{"compound": "FeAl", "space_group": "Imma", "method": "DFT-r2SCAN", "softest optical mode frequency at q = 0 (negative if unstable) [cm^-1]": 116.5}
{"compound": "ordered Sn₀.₄₃₇₅Ge₀.₅₆₂₅", "space_group": "P3m1", "method": "DFT-PBEsol", "softest optical mode frequency at q = 0 (negative if unstable) [cm^-1]": 21.95}
{"compound": "Na₂HgSiS₄", "space_group": "I-42m", "system": "-4.5% uniaxial deformation along [110]", "method": "AM05", "softest optical mode frequency at q = 0 (negative if unstable) [cm^-1]": 28.90}
{"compound": "Hf₅Pd", "space_group": "P4/mmm", "method": "MACE-MPA-0 (machine-learned potential)", "softest optical mode frequency at q = 0 (negative if unstable) [cm^-1]": 52.36}
{"compound": "FrScS₂", "space_group": "P6₃/mmc", "method": "DFT-r2SCAN", "softest optical mode frequency at q = 0 (negative if unstable) [cm^-1]": 36.62, "average high-frequency dielectric constant": 5.485, "long-wavelength refractive index n∞ averaged over polarisation directions": 2.342, "Δn (ne − no)": -0.158}
{"compound": "BaTiN₂", "space_group": "P4/nmm", "method": "DFT (LDA)", "softest optical mode frequency at q = 0 (negative if unstable) [cm^-1]": 84.36}
{"compound": "HgNi", "space_group": "Pm-3m", "system": "(001) plane strained biaxially by -1.5%", "method": "vdW-DF2", "softest optical mode frequency at q = 0 (negative if unstable) [cm^-1]": 122.9}
{"compound": "Ag₂TiSe₃", "space_group": "Imm2", "system": "in the Ag₂SnSe₃ lattice", "method": "DFT-PBEsol", "softest optical mode frequency at q = 0 (negative if unstable) [cm^-1]": 40.38}